Task: estimate the TASK result for H_i near the a-Al2O3/a-SiO2 interface (4.3 Å inside a-SiO2 from interface 2, coordinated by 1 O (q = +1) or 1 Si (q = -1)) (remark: one site in one model; a metastable level in HSE06; its rebonding leaves an atom further out short of a bond; the H stays a proton, with its electrons on the stack's own atoms; its depth differs with its charge; the same calculation in HSE06 missed its lab check).
Answer: (+1/0) charge transition level above the VBM of amorphous Al2O3 3.71 eV